According to DFT (PBEsol), a thin film exposing the (110) face of CoSe4Ti2 (t ≈ 10 Å, outermost Se atoms replaced with S) has a calculated electronic band gap of 0.00 eV.
According to HSE06 hybrid DFT, PtAu4Ag4 in I4/mmm has an average DOS within approximately ±0.2 eV of the Fermi level of 0.222 states/eV per atom.
According to r2SCAN meta-GGA, the AuGa(11-20) surface in P63/mmc (3.8 Å thick film) has a mean nearest-neighbor separation of 2.707 Å, a vertical distance between the film's topmost and bottommost nuclei of 3.126 Å and a minimum nearest-neighbour distance of 2.707 Å.
According to PET-OMat-S (machine-learned potential), the (11-20) surface of CsScGeBr6 in P312 (14.0 Å film) has a surface energy σ of 0.08 J/m2.
According to r2SCAN meta-GGA, the PdSrTe(110) surface in I41md (18.8 Å thick film) has an IP of 3.69 eV.
According to DFT (PBEsol), the SiSn(11-20) surface in P63mc (film thickness: 6.3 Å, termination: H) has an EA of 3.11 eV.
According to r2SCAN meta-GGA, a neutral vacant Rh site in CoGa4LaRh2 in R-3m (32-atom simulation cell) has an average DOS within approximately ±0.4 eV of the Fermi level of 0.468 states/eV per atom.
According to HSE06 hybrid DFT, a neutral vacant Te site (site 3 of 8) in Mo2RuTe4 in P1 (28-atom supercell, referenced to the pure elements) (remark: doubtful: it includes the strain energy of another functional's geometry) has an E_f of 2.44 eV.
According to HSE06+D3(BJ), HfSe8Ti2Zr in C2/m has a calculated electronic band gap of 0.41 eV.
At the DD-r2SCANH level, a neutral O interstitial in TlNiGaF6 in P312 (27-atom cell) shows a calculated widest band gap in the vicinity of the Fermi level of 8.112 eV, a calculated gap between the highest occupied and lowest unoccupied levels of 8.112 eV, a net spin magnetization integrated over the cell of 6 μB and a maximum atom-resolved spin moment of 1.851 μB.
According to HISS, neutral interstitial Pb in PbSSeSn in P2/m (32-atom simulation cell) has a calculated widest band gap in the vicinity of the Fermi level of 0.344 eV and a calculated gap between the highest occupied and lowest unoccupied levels of 0.344 eV.
At the HISS level, the Pb2STe(11-20) surface in R3m (10.6 Å thick film) shows an EA of 3.24 eV.
According to sX-LDA, Cs2AgIrCl6 in Fm-3m has a calculated smallest direct gap of 2.070 eV.
According to DFT (PBEsol), AgAs2LiRa in I-4m2 has a lowest Γ-point phonon frequency excluding acoustic modes (imaginary reported as negative) of 39.72 1/cm.
According to r2SCAN meta-GGA, the AgSbTe2(010) surface in C2/m (4.3 Å thick film) has a mean nearest-neighbor separation of 2.722 Å, a vertical distance between the film's topmost and bottommost nuclei of 2.202 Å and a minimum nearest-neighbour distance of 2.702 Å.
At the HSEsol level, a Co dopant on a Ni site in AsBiNiO5 in P-1 (sublattice concentration 1/4) shows a calculated widest band gap in the vicinity of the Fermi level of 3.752 eV, a calculated gap between the highest occupied and lowest unoccupied levels of 3.752 eV, a net spin magnetization integrated over the cell of 9 μB and a maximum atom-resolved spin moment of 2.677 μB.
According to r2SCAN+D3(BJ), a neutral Si vacancy (site 6 of 11) in Ge4Si11C in Pm (32-atom cell, from the pure elements) (remark: doubtful: it includes the strain energy of another functional's geometry) has an E_f of 1.67 eV.
According to r2SCAN meta-GGA, Ti7C2N5 in R-3m has an a of 3.011 Å and a lattice parameter c of 51.67 Å.
According to DFT (PBEsol), Ge5SSe5 in Cm has a D_calc of 5.559 g/cc, a mean nearest-neighbor separation of 2.592 Å, an a of 6.601 Å, a b-axis length of 11.38 Å, a lattice parameter c of 6.677 Å and a conventional unit-cell parameter β of 109.8 deg.
At the r2SCAN meta-GGA level, neutral Al on the Cu site (next to 6 Al, 2 Au and 4 Cu) in Al2AuCu3 in C2/c (48-atom supercell, referenced to the pure elements) shows an E_f of 0.38 eV.
At the DFT (PBEsol) level, FeO8PtSr4 in Cmmm shows an average DOS within approximately ±0.4 eV of the Fermi level of 0.251 states/eV per atom, a spin polarization ratio near the Fermi energy of -22.54 % and a maximum atom-resolved spin moment of 2.929 μB.
At the sX-LDA level, a freestanding sheet of GaIn7Se8 (remark: doubtful) shows an IP of 6.54 eV.
According to HSE06 hybrid DFT, an Al dopant on a Sc site in AgScSe4Zr in Imma (sublattice concentration 1/4) has an a of 7.902 Å, a b-axis length of 7.930 Å, a lattice parameter c of 11.19 Å, an avg. dopant–NN distance (6 neighbors) of 2.583 Å and a relative change in volume per atom of -1.327 %.
According to r2SCAN+D3(BJ), a neutral vacant Zr site in C6Ti5Zr in P4/mmm (48-atom simulation cell) has an average DOS within approximately ±0.4 eV of the Fermi level of 0.193 states/eV per atom.
At the HSE06 hybrid DFT level, a Cd dopant on a Zn site in CFeLa2Zn in P4/mmm (sublattice concentration 1/6) (remark: doubtful: the cells may be in different spin or electronic states, so their differences needn't come from the stated change) shows an average DOS within approximately ±0.4 eV of the Fermi level of 0.556 states/eV per atom.
Experiment gives SeZn (F-43m) a surface energy of 0.6 J/m² ((110) face, fracture energy, fracture experiments). According to DFT (PBEsol), the SeZn(11-20) surface in R3m (4.0 Å thick film) has a surface energy σ of 0.33 J/m2.
At the r2SCAN meta-GGA level, an O dopant on an As site in As2Ga4InP3 in I-4m2 (sublattice concentration 1/6) shows a substitution energy of -1.09 eV.
According to TM, Hf2Zr3N4 in P-3m1 has an average DOS within approximately ±0.2 eV of the Fermi level of 0.480 states/eV per atom.
At the r2SCAN meta-GGA level, a S dopant on a N site (site 3 of 3) in CGa3N3Si in Pm (sublattice concentration 1/12) shows an a of 5.217 Å, a b-axis length of 3.173 Å, a lattice parameter c of 5.558 Å, an avg. dopant–NN distance (4 neighbors) of 2.267 Å and a relative change in volume per atom of 4.263 %.
At the HSE06 hybrid DFT level, a neutral vacant Ti site (site 1 of 4) in Al2C3Ti4W in R3m (40-atom simulation cell) shows an average DOS within approximately ±0.4 eV of the Fermi level of 0.260 states/eV per atom.
At the r2SCAN+SOC level, the (001) surface of Ag2In in Cmcm (4.8 Å film) (remark: doubtful: it includes the strain energy of another functional's geometry) shows a surface energy σ of 0.68 J/m2.
According to r2SCAN meta-GGA, NbO8TiV2 in Pm (remark: doubtful: it includes the strain energy of another functional's geometry) has a ΔHf of -2.75 eV atom⁻¹.